{"formula": "tetragonal calcium bismuth tantalate", "sg": "I4/mmm", "xc": "DFT (PBEsol)", "photon energy at which the absorption coefficient reaches 10 μm⁻¹ [eV]": 3.552, "power reflection coefficient at 589 nm [%]": 20.73, "589 nm refractive index": 2.672, "Im(ñ) at 589 nm": 0.000, "193 nm refractive index": 2.139, "Im(ñ) at 193 nm": 1.920}
{"formula": "RhCo2Ru2Al5", "sg": "P4/mmm", "xc": "r2SCAN meta-GGA", "enthalpy of formation [eV/atom]": -0.73}
{"formula": "rhombohedral Co3U", "sg": "R-3m", "case": "+4.5% biaxial strain in the (0001) plane", "xc": "DFT-LDA", "average volume per atom [Å³/atom]": 13.0}
{"formula": "tetragonal AgRu4MoNb2", "sg": "P4/mmm", "xc": "MACE-MPA-0 (machine-learned potential)", "remark": "doubtful: it relaxed to a cell whose proportions differ from the given one's by over 8%; without LO-TO splitting", "maximum zone-center phonon frequency (no LO-TO splitting) [1/cm]": 202}